DFT results

1. Ta4Nb5 in P-3m1, (10-10) surface, 16.1 Å film: HISS DOS near EF (about ±0.2 eV) 1.059 states/eV per atom
2. V5RhPt4 in P4/mmm, (1 0 1) surface, 10.6 Å film: DFT-PBEsol DOS near EF (about ±0.2 eV) 1.045 states/eV per atom
3. RhPt2Zn in R-3m: DFT-PBEsol DOS near EF (about ±0.2 eV) 1.229 states/eV per atom, average Fermi velocity 3.085 10⁵ m/s, near-EF spin polarization 1.70 %, Hill shear modulus 89.36 GPa, Hill-averaged Young's modulus 238.8 GPa, elastic stiffness c11 380.7 GPa
4. Ti3Cu in P4/mmm, (1 1 0) surface, 6.1 Å film: DFT (LDA) DOS near EF (about ±0.2 eV) 1.793 states/eV per atom
5. C54 TiGe2 in Fddd, (001) surface, 6.5 Å film: r2SCAN+rVV10 DOS near EF (about ±0.2 eV) 0.971 states/eV per atom
6. MoReS3Te in Pm, two-dimensional structure, 3 layers: HSE06+D3(BJ) (remark: doubtful: the cells may differ in a second way, such as a distortion that only some of them made, so their differences needn't come from the stated change) DOS near EF (about ±0.2 eV) 0.456 states/eV per atom
7. Ba2Pt3Zn6 in P-62m, (10-10) surface, 13.5 Å film: HISS DOS near EF (about ±0.2 eV) 0.342 states/eV per atom
8. ScTiNi in P-62m, (10-10) surface, 14.5 Å film: DFT (LDA) DOS near EF (about ±0.2 eV) 1.033 states/eV per atom